Computed values

* IrPTe (space group Pmn2₁), (010) surface plane, slab thickness = 4.9 Å: SOGGA (remark: doubtful) WF 4.77 eV
* In₂SbSe (space group P4/mmm), (110) surface plane, slab thickness = 14.8 Å: GGA-PBEsol surface energy σ 0.28 J m-2
* V-Co-Sn compound VCo₂Sn₃ (space group Cmmm): PBEsol+DMFT long-time d-shell moment in the paramagnet (maximum over sites) 1.351 μB, largest instantaneous d-electron local moment 2.309 μB, quasiparticle mass enhancement 2.093
* Ti-Ta-Cu compound Ti₃TaCu₂ (space group P4/mmm): GGA-PBEsol (remark: doubtful: a reported test of magnetic order or of stability may not show what is said of it) G_VRH 33.45 GPa, E_Hill 93.18 GPa
* cadmium mercury sulfide Cd₂HgS₃ (space group P3m1), Cd-site In (site 2 of 2), 12.5% In doping: MS2 theoretical largest eigenvalue gap in the neighborhood of the Fermi level 0.475 eV, theoretical highest occupied to lowest unoccupied eigenvalue gap 0.000 eV
* iron germanide Fe₂Ge, film, in (101̄0) orientation,, ca. 11 Å thick, outermost iron exchanged for platinum: r2SCAN meta-GGA total magnetic moment per atom 1.36 μB per atom
* Li₂SiO₃ (space group Cmc2₁): r2SCAN meta-GGA E_f -2.78 eV per atom [experimental value: formation enthalpy -1648.1 kJ/mol (298 K)]
* Ni3AuO (space group Pm-3m), Ga substituting for Au, 1 in 7: r²SCAN+rVV10 DOS within ~0.4 eV of EF 0.965 states/eV per atom